DFT results

[GFN1-xTB (tight binding)] Si5CGe4 [R3m, No. 160], uniaxial [0001] strain of -1%: calculated band-gap energy = 0.00 eV
[GGA-PBE] mu-Co6Nb7: atomic volume = 14.3 A^3/atom
[r²SCAN] Nb2Ta2CN3 [I4/mmm, No. 139], under an applied pressure of 10 GPa: lattice parameter a = 4.380 Å, unit-cell edge length c = 8.782 Å, theoretical density = 11.86 g/cm^3, mean distance to the closest neighbouring atom = 2.173 Å, shortest Ta nearest-neighbour distance = 2.190 Å, largest Ta–ligand distance in the first coordination shell = 2.195 Å
[rev-vdW-DF2] NbNiSi [F-43m]: D(E) averaged from about 0.2 eV below to about 0.2 eV above EF = 0.926 states/eV per atom, average Fermi velocity = 3.130 10⁵ m/s
[GGA-PBE] tantalum titanium chromium oxide Ta2TiCrO8 [Imm2, No. 44]: magnetic moment = 0.33 μB/atom
[HSE06@PBE] beta-K2CO3, uniaxial [010] strain of +0.5%: calculated minimum direct energy gap = 5.878 eV
[rSCAN] intermetallic Pt2NiCd [C2/m, No. 12] (remark: doubtful: it includes the strain energy of another functional's geometry): formation energy = -0.11 eV atom⁻¹
[GGA-PBE] potassium niobium oxide K3NbO8 [I-42m, No. 121]: atomic volume = 16.0 A^3/atom